Crystal  Space group  Theory  Result
CaFe2(P2O7)2  P-1, #2  r²SCAN+U  mean Bader basin volume (Ca) 13.3 Å³; mean Bader basin volume (Fe) 7.5 Å³; mean Bader basin volume (P) 2.8 Å³; mean Bader basin volume (O) 15.2 Å³
CsPuO2(CO3)  P63/mmc, #194  r2SCAN  volume 17.0 Å³ per atom